Simulation summary

According to r²SCAN ΔSCF on r²SCAN+rVV10 geometries, a surface Ga atom (bonded to 4 N, and to Al of the adsorbate; 1.1 Å below the adsorbate-free surface's top heavy atom) beside reacted AlMe2(OiPr) (split into C4H10AlO (on Ga and N) and CH3 (on Ga)) on bare GaN(10-10) (coverage 1.01 per nm²) (remark: its lab check passed, but had no case like this; other products may be lower) has a Ga 2p3/2 binding energy shift relative to the substrate peak of 0.19 eV, a Ga 2p3/2 CLS in the initial-state approximation, relative to the substrate peak of 0.24 eV and a Ga 2p3/2 XPS shift due to final-state effects, measured from the substrate's own peak of -0.05 eV.